formula, system, functional, ΔE_f(q = +1) with the Fermi energy at the VBM [eV], ΔE_f(q = -1) with the Fermi energy at the VBM [eV]
orthorhombic BiTaO4, "H_i, at the defect's most favorable μ limit", r2SCAN with HSE06 band edges, -2.08, 4.96